| compound | space group | case | theory | remark | result |
|---|---|---|---|---|---|
| Rb4Mg4BiAs3 | I4mm | - | r²SCAN | - | hole mass (harmonic mean over directions) 0.588 m_e; energy of mixing from RbMgAs and RbMgBi in the P4/nmm structure 16.85 meV/atom |
| triclinic Pb$_{2}$SnMgTeS$_{3}$ | P-1 | - | r²SCAN | - | hole mass (harmonic mean over directions) 0.244 m_e |
| tetragonal K$_{2}$CdGeS$_{4}$ | I-42m | - | SCAN | doubtful | hole mass (harmonic mean over directions) 0.968 m_e |
| hexagonal MoTe$_{2}$ | P-6m2 | freestanding sheet, 4-layer | HSE06 | doubtful | hole mass (harmonic mean over directions) 0.553 m_e |
| tetragonal Cs$_{2}$PtF$_{4}$Br$_{2}$ | I4/mmm | - | N12 | - | hole mass (harmonic mean over directions) 1.974 m_e |
| tetragonal Ba$_{2}$SbH | P4/nmm | - | mBEEF | - | hole mass (harmonic mean over directions) 0.416 m_e |
| rhombohedral La$_{2}$SeF$_{2}$Cl$_{2}$ | R-3m | - | r²SCAN+D3(BJ) | - | hole mass (harmonic mean over directions) 1.003 m_e |
| monoclinic Sn$_{2}$O$_{3}$ | C2/m | freestanding sheet, number of layers: 1 | LDA | - | hole mass (harmonic mean over directions) 0.955 m_e |
| monoclinic ordered Cd$_{0.25}$Zn$_{0.75}$S$_{0.5}$Se$_{0.5}$ | Cm | - | PBEsol | - | hole mass (harmonic mean over directions) 0.272 m_e; shear modulus (Hill average) 26.44 GPa; Young's modulus (Hill average) 70.07 GPa; Poisson's ratio (Hill average) 0.325; longitudinal speed of sound in a polycrystal 4.522 km/s |
| orthorhombic ordered GaSe$_{0.5}$S$_{0.5}$ | Imm2 | - | r²SCAN+D3(BJ) | - | hole mass (harmonic mean over directions) 0.409 m_e |
| orthorhombic ordered RbO$_{2}$I$_{0.75}$Cl$_{0.25}$ | Imm2 | - | r²SCAN | - | hole mass (harmonic mean over directions) 1.103 m_e; energy of mixing from RbO2Cl and RbO2I in the Cmcm structure 7.159 meV/atom |
| monoclinic AgNCO | P2$_{1}$/m | - | LDA | - | hole mass (harmonic mean over directions) 1.535 m_e |